mBEEF run on FePd4Au (space group Pmmm), spins up-up-down-down finished: largest spin moment on one atom = 3.482 μB, energy relative to the parallel start = 92.08 meV per Fe atom
HSE06 run on Cr2NbSe5S (space group Cm, #8), +0.5% axial strain in the [010] direction finished: largest spin moment on one atom = 3.036 μB
r2SCAN run on CuHfF6 (space group P-3, #147) finished: largest spin moment on one atom = 0.948 μB
HSE06 run on Na2NiCl5 (space group I4mm) (remark: doubtful: it relaxed to a cell whose proportions differ from the given one's by over 8%) finished: largest spin moment on one atom = 0.961 μB
r2SCAN run on CuOsC5N6O (space group I4mm, #107) finished: largest spin moment on one atom = 0.707 μB, median energy of the optical transitions = 6.886 eV
PBEsol+U run on MnRb2Cl6 (space group Fm-3m, #225), tetrahedral spin order finished: largest spin moment on one atom = 3.530 μB, energy relative to the parallel start = -5.273 meV per Mn atom
HSE06 run on MnAs2O6 (space group P-31m, #162), 120-degree spiral spin configuration finished: largest spin moment on one atom = 4.619 μB, energy relative to the parallel start = -5.429 meV per Mn atom
LDA+U run on KCrOsO6 (space group P312) finished: largest spin moment on one atom = 2.687 μB
LDA+U run on half-Heusler ErNiBi (space group F-43m) finished: largest spin moment on one atom = 2.971 μB
HSE06 run on Y2CoCrO6 (space group R-3), on the lattice of La2CoCrO6 finished: largest spin moment on one atom = 2.476 μB
PBEsol+SOC run on ErRbS2 (space group R-3m, #166) finished: largest spin moment on one atom = 2.613 μB, largest orbital moment on one atom, in size = 4.048 μB
HSE06 run on BiMnF6 (space group R-3) finished: largest spin moment on one atom = 3.755 μB